- ordered Mg<sub>0.2</sub>Zn<sub>0.8</sub> (space group I4/m, No. 87): rMS-RPBEl N(E) within ~0.2 eV of E<sub>F</sub> 0.306 states/eV per atom
- TaNb<sub>2</sub>N<sub>3</sub> (space group P4/mmm, No. 123): MS1 N(E) within ~0.2 eV of E<sub>F</sub> 0.753 states/eV per atom
- Au<sub>2</sub>ZnSb (space group R3m, No. 160): DFT-r2SCAN N(E) within ~0.2 eV of E<sub>F</sub> 0.346 states/eV per atom, ⟨v<sub>F</sub>⟩ 8.964 10⁵ m/s, direction-averaged Drude plasma frequency 6.505 eV, bare in-plane plasma frequency ω<sub>p</sub>,ab 7.092 eV, intraband plasma frequency ω<sub>p</sub> (E ∥ c) 5.133 eV, directionally averaged resistivity–mean free path product 11.94 10⁻¹⁶ Ω m²
- TiZn<sub>2</sub> (space group P-3m1, No. 164): DFT-HSE06 N(E) within ~0.2 eV of E<sub>F</sub> 0.421 states/eV per atom